DFT results

[r²SCAN+rVV10] MgMnF5 (C2/c): average volume per atom = 11.9 Å^3/atom
[r2SCAN] ScHf5N6 (R-3m): G-modulus = 186 GPa, Young's modulus E = 452 GPa
[r2SCAN] InTi3N2 (P63/mmc): D_calc = 6.25 g/cm³, energy above the convex hull of competing phases = 19 meV per atom, energy of cohesion = 5.78 eV/atom, total DOS at the Fermi energy = 0.55 per eV per atom
[r²SCAN+rVV10] Ti5AgSn3 (P63/mcm): G-modulus = 68 GPa, Young's modulus E = 171 GPa
[HSE06+D3] Au3Al(NO2)4(NO3)16 (P-1): total magnetic moment per atom = 0.00 μB per atom
[r2SCAN] Fe11Co5 (P4/mmm): elongation of the Wulff polyhedron = 1, flatness of the minimum-surface-energy crystal shape = 1, average surface energy γ_avg of the Wulff particle = 2.774 J/m2, E_f of a 5 nm nanoparticle = 0.091 eV/atom, equilibrium crystal shape (ECS) sphericity Ψ = 0.97
[PBEsol] TiV2C2 (Immm), N as a dilute alloying solute: C-site substitutional solution enthalpy of N = -3.18 eV, C-site substitutional solution enthalpy of N at solute saturation = 0.32 eV, volume change per N atom substituting for C = -1.7 Å^3
[r2SCAN] Rh7In (Fm-3m): D_calc = 12.08 g/cm³, energy above the convex hull of competing phases = 30 meV per atom, energy of cohesion = 5.16 eV/atom, total DOS at the Fermi energy = 0.92 per eV per atom
[r²SCAN+rVV10] Ra2IrO5 (Pnma): site magnetic moment (max.) = 1.00 μB, magnetization = 0.00 T, min(E_non-FM) − EFM = -70 meV per magnetic atom
[r2SCAN] Mn24Fe5 (Fmm2) (remark: the magnetic order is undecided): total magnetic moment per atom = 0.00 μB per atom
[r2SCAN] ThHf3N5 (Cmcm): ΔEf = -1.95 eV/atom
[HSE06] Sm2SeS2 (Immm) (remark: 4f levels left out): computed minimum direct energy gap = 2.89 eV, computed Eg^SOC = 2.59 eV
[r²SCAN0] Ca23CuHf4O32 (Cm) (remark: the magnetic order is undecided): site magnetic moment (max.) = 0.76 μB, magnetization = 0.01 T
[r2SCAN] Cu2Ga2TeSe3 (C2): average volume per atom = 23.1 Å^3/atom
[HSE06] Ba2HfTiO6 (P4mm): computed minimum direct energy gap = 4.14 eV, D_calc = 7.22 g/cm³, energy above the convex hull of competing phases = 1 meV per atom
[r²SCAN+rVV10] Ca2Mg(CO3)3 (P31c): D_calc = 2.84 g/cm³, energy above the convex hull of competing phases = 14 meV per atom, energy of cohesion = 6.06 eV/atom